Simulation summary

r2SCAN run on BaPa(PO4)2 (C2/c) finished: electron mass (along b) = 49 m_e
r2SCAN+rVV10 run on Na3Sc3USe8 (R-3m) finished: electron mass (in the ab plane) = 4.8 m_e
r2SCAN run on Re3Se4Br (P2_1/c) finished: electron mass (at 7° from a) = 1.4 m_e, electron mass (along b) = 6.3 m_e, electron mass (at 7° from the normal to the ab plane) = 8.1 m_e
r2SCAN run on BaPtNpO6 (P312) finished: electron mass (in the ab plane) = 5.8 m_e
r2SCAN run on BaCuO2Cl (Cmcm) finished: electron mass (along c) = 0.91 m_e, electron mass (along a) = 2.2 m_e
r2SCAN+U run on Sr2Co(BO3)2 (C2/m) finished: electron mass (at 11° from the normal to the bc plane) = 24 m_e, electron mass (at 11° from c) = 43 m_e
r2SCAN+U run on Na2LiCrCl6 (R3) finished: electron mass (in the ab plane) = 7.4 m_e, electron mass (along c) = 3.3 m_e
r2SCAN+U+rVV10 run on TlCoScCl6 (C2) finished: electron mass (at 3° from a) = 27 m_e
r2SCAN run on Na2SrZnAs2 (Pmc2_1) finished: electron mass (along a) = 0.085 m_e, electron mass (along c) = 0.10 m_e, electron mass (along b) = 0.11 m_e
r2SCAN run on TlSCN (Pbcm) finished: electron mass (along c) = 0.32 m_e, electron mass (along b) = 0.50 m_e, electron mass (along a) = 0.77 m_e
r2SCAN run on Sr2CuF6 (I4/mmm) finished: electron mass (in the ab plane) = 3.9 m_e
r2SCAN+U run on Na2UNbO6 (P4mm) finished: electron mass (in the ab plane) = 3.2 m_e, electron mass (along c) = 25 m_e